Calculated properties

Compound & Space group & System & Functional & Remark & Result & measured \\
\hline
cubic gallium mononitride & - & - & PBE0@PBE & - & theoretical bandgap energy 3.4 eV & band gap 3.3 eV (zincblende, 0 K) \\
ZrO$_{2}$ (zirconium(IV) oxide) & Pnma, no. 62 & (010) face, 5.1 Å thick layer & DFT (PBEsol) & - & average nearest-neighbour interatomic distance 2.004 angstrom; slab thickness between the outermost nuclei 4.091 angstrom; shortest nearest-neighbor distance 1.965 angstrom & - \\
HfO2 & P42/nmc & - & DFT (PBEsol) & doubtful & average nearest-neighbour interatomic distance 2.076 angstrom; shortest nearest-neighbor distance 2.076 angstrom & - \\
Nb5VN3 & Cm & - & PET-OMat-S (machine-learned potential) & - & Voigt–Reuss–Hill shear modulus 100.5 GPa; E$_{Hill}$ 264.1 GPa & - \\
AgAuIn$_{2}$N$_{2}$I$_{2}$ & C2, no. 5 & - & hybrid DFT (HSE06) & doubtful: it includes the strain energy of another functional's geometry & ΔE$_{mix}$ vs. I212121 AgInNI and I212121 AuInNI -7.756 meV/atom & - \\
ScZn$_{2}$Te$_{3}$H & P$\bar{6}$m2, no. 187 & (11$\bar{2}$0) face, 9.7 Å thick layer & DFT (r2SCAN) & - & theoretical minimum direct band gap 0.752 eV & - \\
hexagonal rhenium diboride & P6$_{3}$/mmc, no. 194 & B-site P, x_P = 25% & DFT (LDA) & - & DOS near E$_{F}$ (about ±0.4 eV) 0.314 states/eV per atom & - \\
Al3AsSb2 & P3m1 & neutral Sb vacancy (site 4 of 4), 36-atom cell, from the pure elements & PET-OMat-S (machine-learned potential) & - & E$_{form}$ 3.0 eV & - \\
Sn$_{2}$GeSi & C2/m, no. 12 & (110) face, 12.2 Å thick hydrogen-passivated film & DFT (r2SCAN) & - & ionization potential 4.9 eV & - \\
IrPtGe2 & Pmc21 & (010) surface, 18.8 Å film & DFT (PBE) & - & E$_{vac}$ − E$_{F}$ 4.7 eV & - \\
Pt$_{5}$NiGe$_{3}$Si & Amm2, no. 38 & - & DFT (PBEsol) & - & theoretical bandgap energy 0.0 eV & - \\
LiLaCdP$_{2}$ & Pmmm, no. 47 & - & DFT (PBEsol) & - & formation enthalpy -0.8 eV/atom & - \\
TiS & P-6m2 & (11-20) surface, 11.2 Å film & PW91 & - & theoretical bandgap energy 0.0 eV & - \\
LiAg & P63/mmc & (10-10) surface, 12.7 Å film & revPBE & doubtful: it includes the strain energy of another functional's geometry & E$_{surf}$ 0.6 J m-2 & - \\
rutile-type tungsten(IV) oxide & - & - & DFT (LDA) & - & DOS near E$_{F}$ (about ±0.4 eV) 0.319 states/eV per atom & - \\
nisbite (nickel diantimonide) & - & (010) face, 6.4 Å thick layer & DFT (PBE) & - & E$_{surf}$ 0.8 J m-2 & - \\